Computed values

LDA gives a sheet of HfTiS2Se2 (P2/m) (1 layer) a vacuum work function of 5.76 eV.
r2SCAN+D3(BJ) predicts that the (11-20) hexagonal vanadium disilicide surface (9.8 Å film) has a vacuum work function of 4.32 eV. Measurements on VSi2 (P6222) find a work function of 3.2 eV (298 K).